Q: What does RPBE//rev-vdW-DF2 give for the reaction Ru(cymene)(tmm)* → Ru(cymene)* + tmm* on Ru(0001) precovered with 7.5 NH per nm² (1.59 nm² cell, cymene: p-cymene, tmm: trimethylenemethane) (remark: the layer has a lower arrangement that the search missed; the layer rearranges into a lower form than its reference; the clean surface's value is doubtful; only an estimate, as no saddle converged; it binds differently on the clean surface)?
A: The coverage-induced shift of the transition-state energy from its clean-surface value, both relative to the gas phase is 2.05 eV.

Task: estimate the optB88-vdW//rev-vdW-DF2 result for the reaction Ir(EtCp)(chd)* → Ir(EtCp)* + chd* on Ir(211) precovered with 5.5 H per nm² (1.82 nm² cell, chd: 1,3-cyclohexadiene) (remark: the same calculation in rev-vdW-DF2 missed its lab check on clean surfaces' barriers; DFT didn't follow the whole path; the saddle is mainly another motion than the bond's breaking; the clean surface's value is doubtful).
Answer: coverage-induced shift of the transition-state energy from its clean-surface value, both relative to the gas phase 2.17 eV

Task: estimate the optB88-vdW//rev-vdW-DF2 result for the reaction of adsorbed MoO2I2 with adsorbed H to give adsorbed MoO2I and adsorbed HI on Mo(321) pre-covered with 10.8 H atoms per nm² (surface cell area 1.11 nm²) (remark: the same calculation in rev-vdW-DF2 missed its lab check on clean surfaces' barriers; the layer rearranges into a higher form than its reference, and a lower one may exist; the path's real top is probably higher; only an estimate, as no saddle converged; the clean surface's value is doubtful).
Answer: coverage-induced shift of the transition-state energy from its clean-surface value, both relative to the gas phase 2.41 eV

Q: What does optB88-vdW//rev-vdW-DF2 give for RhH(CO)4(ads) → Rh(CO)4(ads) + H(ads) on Rh(111) at a CO precoverage of 7.9 nm⁻² (surface cell area 1.01 nm²) (remark: the same calculation in rev-vdW-DF2 missed its lab check on clean surfaces' barriers; the clean surface was searched harder than the layer; only an estimate, as no saddle converged; the clean surface's value is doubtful)?
A: The coverage-induced shift of the transition-state energy from its clean-surface value, both relative to the gas phase is 1.06 eV.